Calculated properties

α-cristobalite SiO2(101) slab with single (Q3) silanols at a coverage of 4.9 nm⁻², N atom (in BClH2N; bonded to 2 H and B; accepting an H bond from O, donating an H bond to O) of the adsorbed product of the step O-BCl2* + NH3 → O-BCl(NH2)* + HCl (earlier: BCl3 binds at O-H and loses Cl as HCl), adsorbed at a surface density of 0.61 × 10¹⁴ per cm² by r2SCAN on r2SCAN+rVV10 geometries (remark: the product may have lower forms) => Bader charge of N (ground state) -1.65 e, Bader charge of N (with the core hole, counting its charge) -1.45 e, adsorbate's gain of Bader electrons with the core hole (which overstates the charge transfer) 0.15
Si dangling bond (Si_3≡Si•) with added O near the HfO2/Si(001) interface, at a depth of 0.6 Å in Si, measured from interface 1 between its upper (001) face and HfO2 by HSE06 hybrid DFT (remark: one site in one model; a nearby site is lower; a lower state of another sort isn't counted; the site was built around H, so may be tight; a lower structure may be missing; the passivant also bonds to other atoms; not checked against measurements) => binding energy (positive if bound) relative to a free O atom (Fermi level at the VBM of Si) 5.38 eV